Calculated properties

1. hydrogen loss from adsorbed CH$_3$CH$_2$CH$_2$ (CH$_3$CH$_2$CH$_2$* → CH$_3$CHCH$_2$* + H*) on the Si/Ti-terminated C54-TiSi$_2$(131) slab with bulk axes a < b < c: harmonic transition-state theory on r2SCAN+rVV10//rev-vdW-DF2 (remark: the same calculation in rev-vdW-DF2 missed its lab check on barriers) log10 of the forward rate constant in s⁻¹ (200 °C) 7.1, log10 of the forward rate constant in s⁻¹ (300 °C) 8.4, log10 of the forward rate constant in s⁻¹ (400 °C) 9.2, log10 of the backward rate constant in s⁻¹ (300 °C, per site at unit coverages) 9.6
2. Ti–O bond scission in Ti(OH)$_3$-OTi(OH)$_3$, a molecular model of TiO$_2$, via acidic hydrolysis with H$_3$O⁺ in water, explicit solvation by 2 extra waters, 1 molar etchant, hydrolytic mechanism: ωB97M-V/C-PCM//B3LYP-D4 (remark: this method missed its lab check; the change with temperature is unreliable; the metal has fewer neighbors than in many solids, so may react far more easily than its film; the metal may hold too few waters; ωB97M-V's barriers on metals are below measured ones; forms with a further bridge, which can be much lower, were left out) log10 of the Eyring rate per bond in s⁻¹ (80 °C, 1 mol/L of etchant) 7.7, log10 of the Eyring rate per bond in s⁻¹ (160 °C, 1 mol/L of etchant) 8.8
3. amorphous SiO$_2$ surface at a coverage of 4.1 OH per nm², C atom (in C12H33HfN4; bonded to 2 H, N and C; C-N 1.48 Å, C-C 1.52 Å) of reacted Hf(NEtMe)4 (turned into C12H33HfN4 (with H from the slab, on O)), at a coverage of 0.69/nm²: PBEsol ΔSCF on r2SCAN+rVV10 geometries (remark: not checked against measurements; one small patch, and a learned potential made the glass; the surface is metastable, as it has a lower form; other products may be lower) core-level C 1s binding-energy shift (relative to C bonded to 2 H, N and C in gaseous Hf(NEtMe)4) -0.02 eV
4. amorphous Ga$_2$O$_3$ (a-Ga$_2$O$_3$), Ga atom (bonded to 4 O; 3.17 Å from the defect) at interstitial H (charge -1; as H on metal; nearest metals Ga at 1.7 Å, Ga at 1.9 Å, Ga at 2.8 Å, Ga at 3.2 Å and Ga at 3.3 Å): DFT (r2SCAN) (remark: not checked against measurements; a learned potential made the glass; usually not the lowest form at this charge; without the cell's charged background, about 0.2 eV higher per unit of positive charge; with the core hole its sign may differ) initial-state Ga 1s binding-energy shift (relative to its element's mean in the defect-free film) -0.12 eV, initial-state Ga 1s binding-energy shift (relative to the same atom without the defect) -0.07 eV